## [WO<sub>2</sub>Cl(OH)(H<sub>2</sub>O)<sub>2</sub>] species in an aqueous medium, S = 0 state in an octahedral environment
B3LYP-D4/C-PCM with 12 explicit outer waters results
mean bond length from W to Cl: 2.442 Å
mean bond length from W to oxo: 1.735 Å
mean bond length from W to hydroxide: 1.904 Å
mean bond length from W to water: 2.290 Å
number of hydrogen bonds donated to the outer waters: 5
number of hydrogen bonds accepted from the outer waters: 3

## [WO<sub>2</sub>Cl<sub>2</sub>(H<sub>2</sub>O)<sub>2</sub>] species in an aqueous medium, S = 0 state in an octahedral environment
B3LYP-D4/C-PCM with 12 explicit outer waters results
mean bond length from W to Cl: 2.394 Å
mean bond length from W to oxo: 1.727 Å
mean bond length from W to water: 2.248 Å
number of hydrogen bonds donated to the outer waters: 4
number of hydrogen bonds accepted from the outer waters: 4